Simulation summary

bare (110) face of tungsten, reaction Ta(NMe2)5 → Ta(NMe2)4* + NMe2* (Ta(NMe2)5 = pentakis(dimethylamido)tantalum) at a full inhibitor layer of (dimethylamino)trimethylsilane (bound by SiMe3(NMe2) → SiC5H14N* + ½ H2; 2.0 per nm²), lateral cell area: 1.48 nm² / r²SCAN+rVV10 (remark: the inhibitors move aside, over an unknown barrier) / reacting Ta-N distance at the transition state: 2.96 Å / reacting N-W distance at the transition state: 2.29 Å